Computed values

According to r2SCAN meta-GGA, PdZn2Zr3 in #99 has an interband imaginary permittivity ε″ at 3 eV of 14 and an interband imaginary permittivity ε″ at 5 eV of 9.2.
At the r2SCAN meta-GGA level, As3La2Pd6 in #189 shows an interband imaginary permittivity ε″ at 0.5 eV of 71, an interband imaginary permittivity ε″ at 0.75 eV of 34, an interband imaginary permittivity ε″ at 1 eV of 28, an interband imaginary permittivity ε″ at 1.25 eV of 31, an interband imaginary permittivity ε″ at 1.5 eV of 22 and an interband imaginary permittivity ε″ at 2 eV of 20.
According to r2SCAN meta-GGA, La2Pt3Si4Sn in #115 has an interband imaginary permittivity ε″ at 3 eV of 15 and an interband imaginary permittivity ε″ at 5 eV of 8.8.
At the r2SCAN meta-GGA level, CoZnIn in Pmmm shows an interband imaginary permittivity ε″ at 3 eV of 14 and an interband imaginary permittivity ε″ at 5 eV of 8.6.
According to r²SCAN+U, FeO6OsSr in #149 has an interband imaginary permittivity ε″ at 3 eV of 8.2 and an interband imaginary permittivity ε″ at 5 eV of 4.0.
At the r2SCAN meta-GGA level, Y2Pt4Ga3 in Cmce shows an interband imaginary permittivity ε″ at 3 eV of 12 and an interband imaginary permittivity ε″ at 5 eV of 7.6.
According to r2SCAN meta-GGA, Pd2SnTb2 in #127 has an interband imaginary permittivity ε″ at 3 eV of 16 and an interband imaginary permittivity ε″ at 5 eV of 6.5.
At the r2SCAN meta-GGA level, Ge2Hf3Mn3Si in #189 shows an interband imaginary permittivity ε″ at 0.5 eV of 41, an interband imaginary permittivity ε″ at 0.75 eV of 30, an interband imaginary permittivity ε″ at 1 eV of 37, an interband imaginary permittivity ε″ at 1.25 eV of 27, an interband imaginary permittivity ε″ at 1.5 eV of 22 and an interband imaginary permittivity ε″ at 2 eV of 20.
According to r2SCAN meta-GGA, As3Ca2PdRh4 in #115 has an interband imaginary permittivity ε″ at 0.5 eV of 46, an interband imaginary permittivity ε″ at 0.75 eV of 37, an interband imaginary permittivity ε″ at 1 eV of 34, an interband imaginary permittivity ε″ at 1.25 eV of 27, an interband imaginary permittivity ε″ at 1.5 eV of 27 and an interband imaginary permittivity ε″ at 2 eV of 15.
According to r2SCAN meta-GGA, AsSc4SiTe2 in #10 has an interband imaginary permittivity ε″ at 0.5 eV of 0.60, an interband imaginary permittivity ε″ at 0.75 eV of 1.8, an interband imaginary permittivity ε″ at 1 eV of 4.5, an interband imaginary permittivity ε″ at 1.25 eV of 9.4, an interband imaginary permittivity ε″ at 1.5 eV of 12 and an interband imaginary permittivity ε″ at 2 eV of 13.
According to r²SCAN+rVV10, Fr3Ag2Br7 in I4/mmm has an interband imaginary permittivity ε″ at 0.5 eV of 7.5, an interband imaginary permittivity ε″ at 0.75 eV of 8.9, an interband imaginary permittivity ε″ at 1 eV of 5.2, an interband imaginary permittivity ε″ at 1.25 eV of 4.6, an interband imaginary permittivity ε″ at 1.5 eV of 2.1 and an interband imaginary permittivity ε″ at 2 eV of 1.2.
At the r2SCAN meta-GGA level, Ta5Rh in C2/m shows an interband imaginary permittivity ε″ at 3 eV of 16 and an interband imaginary permittivity ε″ at 5 eV of 13.